Q: What does r2SCAN give for ScCoGe in Pnma?
A: The shear modulus is 77 GPa and the Young's modulus is 189 GPa.

Task: estimate the r2SCAN result for Ba2BiAlO6 in P6_3mc.
Answer: shear modulus 80 GPa and Young's modulus 199 GPa

Q: What does r2SCAN give for VRe4B3 in I4/mcm?
A: The shear modulus is 115 GPa and the Young's modulus is 313 GPa.

Q: What does r2SCAN give for CaY2Ir2GeSi2 in Cmcm?
A: The shear modulus is 70 GPa and the Young's modulus is 171 GPa.

Task: estimate the r2SCAN result for Mg2NiIrAl in I4mm.
Answer: shear modulus 63 GPa and Young's modulus 155 GPa

Q: What does r2SCAN give for Ti3Ga2Sn in Immm?
A: The shear modulus is 66 GPa and the Young's modulus is 167 GPa.

Task: estimate the r2SCAN+rVV10 result for Rb4Sn2Te7 in C2.
Answer: shear modulus 5 GPa and Young's modulus 12 GPa

Task: estimate the r2SCAN result for MgHfN2 in P3m1.
Answer: shear modulus 76 GPa and Young's modulus 199 GPa